Computed values

With TASK, we obtain for an O vacancy near the interface of amorphous SiO2 on amorphous InGaZnO4 (model 2) (5.7 Å into the amorphous SiO2 from interface 1, at a site bonded to 2 Si) (remark: one site in one model; shallow levels aren't counted) a stable charge state q at EF = EV (amorphous InGaZnO4) of 2 e and an equilibrium defect charge in the n-type limit, EF = EC of amorphous InGaZnO4 of 0.00 e.
Calculations on a Ti_Ga center in indium gallium zinc oxide (ZnInGaO4) (R3m, no. 160) (ordered structure, charge state +1, phonon-carrier scattering neglected, directionally averaged) with HSE06 (partly with r²SCAN force constants) + T-matrix and Boltzmann transport (remark: the same calculation in r2SCAN missed its lab check on dopants that give free carriers; the defect's scattering is probably a little low; the real, disordered material conducts heat much less well) yield a defect density required to reduce the lattice thermal conductivity by 10% at 300 K of 4e+20 cm^-3.
With LDA, we obtain for polar orthorhombic (Pca21) HfO2 with Ba on 3.12% of the cation sites and compensating vacancies on 1.56% of the O sites (Hf31BaO63 SQS (one configuration), (001) film strained biaxially by -1%, collective polarization reversal, anions crossing the cation planes, Pbcm-mediated) (remark: not checked against measurements) a ferroelectric switching barrier of 148.8 meV per formula unit, an energy offset of the reversed-polarization state from the starting state, without dopant migration of -0.2 meV per formula unit and a spontaneous polarization Ps (half the switched charge along c) of 64.0 μC/cm².
Calculations on a Zr_Pb center in tetragonal lead titanium oxide (P4mm, no. 99) with DD-RSH-CAM (remark: less sure for a partly filled d or f shell) yield an ε(+2/+1) − Ev of 2.73 eV and an Ec − ε(+2/+1) of 1.15 eV.
Calculations on a Si atom (bonded to 3 C and Cl) of gaseous chlorotrimethylsilane (SiMe3Cl) (free molecule) with r²SCAN on r²SCAN+rVV10 geometries yield an initial-state Bader charge of Si (no core hole) of 2.82 e and a Bader charge on Si in the core-hole state, including the charge of the hole of 1.92 e.
With r²SCAN, we obtain for an In atom (neighbours O at 2.11, 2.12, 2.12 and 2.30 Å; nearest metal Ga at 2.88 Å; 3.34 Å from the defect) at an O vacancy holding one H (charge 0; as H on metal; the missing O was bonded to 1 In and 2 Ga; nearest metals Ga at 1.6 Å, Ga at 1.7 Å, In at 2.9 Å, Ga at 3.1 Å and Ga at 3.2 Å) in amorphous In-Ga oxide (In:Ga = 1:2) (remark: not checked against measurements; a learned potential made the glass; this method's Ga and In couplings were 30 to 70% too small in two measured radicals; the isotropic part lacks core polarization; this form is never the stable one in HSE06) a ¹¹⁵In hyperfine tensor average (Axx + Ayy + Azz)/3 of 1266 MHz, a principal value of A(¹¹⁵In) with the smallest magnitude of 1203 MHz, a ¹¹⁵In hyperfine coupling tensor principal component (intermediate in magnitude) of 1208 MHz and a largest-magnitude principal value of the ¹¹⁵In hyperfine tensor of 1386 MHz.
Calculations on the V_Ga–Sn_Ga complex in beta-gallia (C2/m, no. 12) (charge -2, on the Ga site with 4 O at 1.84 to 1.87 Å, atom: O with 2 Ga at 1.83 to 1.93 Å and 1 Sn at 2.06 Å, 1.9 Å from the defect) with HSE06 ΔSCF on r²SCAN geometries (remark: such values missed their lab check) yield an O 1s core-level shift relative to the same site in the perfect crystal of -1.00 eV and an O 1s binding energy minus its site-averaged value in the defect-free lattice of -0.87 eV.
Calculations on adsorbed CH3CHOH on Ru(0001) with optB88-vdW//rev-vdW-DF2 (remark: the same calculation in rev-vdW-DF2 missed its lab check) yield an energy of formation from CH4(g), H2O(g) and H2(g) of 1.26 eV.
With r²SCAN+rVV10//rev-vdW-DF2, we obtain for SiIOCH(CH2N(CH3)2)(CH3)* → dmap* + SiI* on Ni-terminated δ-Ni2Si(100) (b < a < c) (dmap: 1-dimethylamino-2-propoxide) (remark: the same calculation in rev-vdW-DF2 missed its lab check; further bonds break past the saddle) a forward barrier Ea,fwd, referenced to the adsorbed reactant of 0.99 eV.
Calculations on gaseous Co(allyl)(CO) (name: (allyl)(carbonyl)cobalt) with B2GP-PLYP-D3(BJ)//ωB97X-D3(BJ) (remark: not checked against measurements; spin-contaminated; not a one-electron transition, so may not be a spectrum's first strong band) yield a vertical detachment energy of the anion of 1.29 eV.
With optB86b-vdW on r²SCAN geometries, we obtain for interstitial W diffusion in Nb4N3 (I4/mmm, no. 139) (remark: not checked against measurements; a lower path may be missing) a migration barrier within the (001) plane of 2.75 eV, an Em (3D) of 2.92 eV and a dissolution energy of W at the rate-limiting saddle point (reference: bulk tungsten) of 10.45 eV.
Calculations on gaseous ClO2 (name: chlorine dioxide) with PBE0-D3(BJ)//ωB97X-D3(BJ) (remark: this method's mean absolute error is over its lab check's limit) yield an adiabatic electron affinity EA_ad of 1.94 eV.
Calculations on the cleavage of the Si-O bond in SiH2(SiH3)-OH (Si cluster model) by aqueous HF (extra explicit waters: 3, etchant: 1 M, mechanism: associative) with r²SCAN-D4/SMD//B3LYP-D4 (remark: this method missed its lab check; the change with temperature is unreliable) yield a base-10 logarithm of the per-bond Eyring rate in s⁻¹ at 80 °C and an etchant concentration of 1 mol L⁻¹ of 4.3.
Calculations on polar orthorhombic (Pca21) Hf0.5Zr0.5O2 with Ce on 6.25% of the cation sites ((111) film at 0% biaxial strain, one quasi-random Hf15Zr15Ce2O64 cell, uniform polarization reversal with the polar and spacer layers swapping roles) with r²SCAN+rVV10 yield a V/N_cation at the transition state of 33.98 Å³ and a calculated band gap (at the transition state) of 2.63 eV.
With HSE06 (partly with r²SCAN force constants) + T-matrix and Boltzmann transport, we obtain for P on N's site in BN (F-43m) (neutral, 1e20 defects/cm³) (remark: the same calculation in r2SCAN missed its lab check) a relative reduction in κph (300 K) of 38 % and an extra thermal resistivity at T = 300 K of 0.69 m K/kW.
With r²SCAN ΔSCF on r²SCAN+rVV10 geometries, we obtain for a Cl atom (bonded to Hf; accepting 3 H bonds from O; one of 4 alike) of intact adsorbed HfCl4 on (0001) face of AlN with three quarters of its outermost aluminum atoms bound to OH and the remainder to H2O (coverage 1.00 × 10¹⁴ cm⁻²) (remark: not checked against measurements; the slab has an unscreened polarization field; the surface is metastable, as it has a lower form; at best metastable, as a reacted form is lower; a bond of the surface opens) a Cl 2p3/2 core-level shift (CLS) from the line of Cl bound to Hf in gas-phase HfCl4 of -3.62 eV, an initial-state term of ΔEB(Cl 2p3/2) relative to Cl attached to Hf in HfCl4 gas of -2.47 eV and a final-state term of ΔBE(Cl 2p3/2) vs. gas-phase HfCl4 (reference Cl bonded to Hf) of -1.15 eV.
With HSE06-D3(BJ)//r²SCAN+rVV10, we obtain for the reaction C8H11O2Si* + H* → C6H6 + C2H6O2Si* at a full inhibitor layer of trimethoxy(phenyl)silane (bound by SiPh(OMe)3 + H* → SiC8H11O2* + CH4O; 2.1 per nm²) on a-SiO2 with a surface OH coverage of 4.1 per nm² (slab cell with a surface area of 1.45 nm²) (remark: r2SCAN+rVV10 missed its lab check on layers' densities and losses; one patch of a glass that a learned potential made; the slab has a lower form) an activation barrier of 1.93 eV, a ΔE_rxn (adsorbed products) of -0.85 eV, an energy change of reaction, with the gaseous product released from the surface of -0.34 eV and a desorption energy of the gaseous by-product of 0.51 eV.
With optB88-vdW on rev-vdW-DF2 geometries, we obtain for an ordered monolayer of the thiol C18H38S (R-SH → RS* + H*, R = octadecyl, H* on a surface anion) on bare wurtzite ZnO(10-10) (areal density 2.98 nm⁻², 1-molecule supercell) (remark: this kind of calculation missed its lab check; such changes were mostly too negative) a work function change upon coating (vacuum level shift, no band bending) of -1.18 eV.
Calculations on an O atom (bonded to 4 In; 3.14 Å from the defect) at interstitial H (charge -1; as a hydroxyl; nearest metals In at 2.2 Å, In at 2.4 Å, In at 2.5 Å, In at 3.0 Å and In at 3.4 Å) in amorphous In2O3 with r²SCAN (remark: such values missed their lab check; a learned potential made the glass; it may ionize in a larger cell; metals trap two of the electrons, and in HSE06 such forms are almost never as stable as charge +1) yield an electric quadrupole coupling constant C_Q of the O-17 nucleus of -3.28 MHz and an electric-field-gradient (EFG) asymmetry η of 0.26.
Calculations on an isolated neutral Ba–Pt atom pair (lowest-lying state found, measured from the free-atom dissociation limit) with scalar-relativistic PBE0 (remark: not checked against measurements) yield an interaction energy at a separation of 0.9 Å of 545.5 eV, an interaction energy at a separation of 1 Å of 338.7 eV and an interaction energy at a separation of 1.1 Å of 210.9 eV.
Calculations on the Al-terminated θ-CuAl2(110) / 4 atomic planes of W2N (fcc metal with ordered N in half of its octahedral holes)(001) / Al-terminated θ-CuAl2(110) junction (bottom layer first, near-coincidence cell with 5, 6 and 5 surface unit cells, strain no more than 3.7%, twist angles between neighbouring crystals' close-packed directions θ1 = 16°, θ2 = 16°) with GGA-PBEsol (remark: the same calculation in r2SCAN missed its lab check; an idealized interface; a lower structure may exist) yield an adhesive work between W2N and the CuAl2 above it of 2.38 J/m2.
With LAK, we obtain for CuIrB (Fdd2, no. 43) (relaxed using the r2SCAN functional, c the shortest axis and b the longest) a Sharvin conductance per unit area through the (001) plane of 0.202 ×10¹⁵ S/m², a Sharvin conductance per unit area through the (100) plane of 0.155 ×10¹⁵ S/m², a Sharvin conductance per unit area through the (010) plane of 0.176 ×10¹⁵ S/m², a Sharvin conductance per unit area through the (110) plane of 0.175 ×10¹⁵ S/m², a Sharvin conductance per unit area through the (101) plane of 0.193 ×10¹⁵ S/m² and a Sharvin conductance per unit area through the (011) plane of 0.200 ×10¹⁵ S/m².
Calculations on the reaction AsH3(g) → AsH2* + H* (dissociative adsorption; AsH2 goes to the Si atom and H to the Ge atom) at two bonded surface atoms (bare Si and bare Ge) on otherwise H-terminated Si(110) (lateral cell area of 1.25 nm²) with transition-state theory on HSE06-D3(BJ)//r²SCAN+rVV10 with a ωB97M-V cluster correction (remark: r2SCAN+rVV10 missed its lab check on barriers) yield a log10 of the surface reaction rate constant in s⁻¹, starting from the adsorbed state, at 800 °C of 9.1 and a log10 of the surface reaction rate constant in s⁻¹, starting from the adsorbed state, at 1000 °C of 9.7.
With optB88-vdW//rev-vdW-DF2, we obtain for SiH2Cl2 adsorbed on Si-terminated NbSi2(10-12) precovered with 5.2 I per nm² (1.53 nm² cell) (remark: the same calculation in rev-vdW-DF2 missed its lab check on clean surfaces; the surface itself rearranges; an adsorbed state may be short-lived; it binds differently on the clean surface) a ΔE_ads relative to the clean surface (positive = weaker adsorption) of 0.15 eV.